With r²SCAN+rVV10, we obtain for a loss peak (mostly the umbrella of CH3 bonded to Si) in the infrared difference spectrum (after less before, reacting groups only, field normal to the surface, 20 cm-1 line width) of the step O-SiMe3* + ZrCl4 → O-ZrCl3* + SiMe3Cl (earlier: SiMe3(NMe2) binds at O-H and loses NMe2 as HNMe2) on hydroxylated (101) face of α-cristobalite SiO2 with 4.9 OH nm⁻² present as single silanols (1.6 nm² surface cell) (remark: such values missed their lab check in r2SCAN+rVV10; the product may have lower forms) a band position (harmonic approximation) of 1275 cm⁻¹.
Calculations on C on O's site next to Sn on Hf's site in monoclinic HfO2 (space group P21/c) (on the O site with 4 Hf neighbours at a mean 2.20 Å, net spin 2 μB at charge 0 and 1 μB at charge -1, in a metastable form at charge 0) with HSE06 hybrid DFT (remark: one charge is never the lowest (negative U)) yield a configuration-coordinate difference ΔQ between the q = 0 and q = -1 equilibrium geometries of 2.60 amu^½ Å and a largest atom displacement on changing charge state, 0/-1 of 0.11 angstrom.
Calculations on an ordered monolayer of the thiol C12H26S (R-SH → RS* + H*, R = dodecyl, H* on a surface anion) on bare α-Al2O3(1-102) slab with optB88-vdW on rev-vdW-DF2 geometries (remark: this kind of calculation missed its lab check) yield a packing density with the lower energy per molecule (2.74 vs. 4.11) of 4.11 molecules/nm².
Calculations on a free-standing (010) film of 6 cation layers cut from monoclinic (P21/c) ZrO2 (with 1 × (3 O replaced by 2 N) on each face per 27 Å² cell) with one-shot HSE06 on r²SCAN+rVV10 orbitals and geometries (remark: not checked against measurements; the k-mesh can miss a band edge) yield a χ (bulk CBM, two-surface average) of 1.55 eV.
Calculations on Au on Si's site next to S on Si's site in diamond cubic Si (space group Fd-3m) (charge 0, spin 1/2, about Cs symmetry, nucleus: Si with 4 Si at 2.35 to 2.36 Å, 5.86 Å from the atom with the most spin, mean of 2 alike) with HSE06 hybrid DFT yield a spin density integrated over the atom's Voronoi cell of 0.014 electrons, a N_s↑ − N_s↓ in the atom's PAW sphere of 0.001 electrons and a p-orbital spin population in the atom's PAW sphere of 0.005 electrons.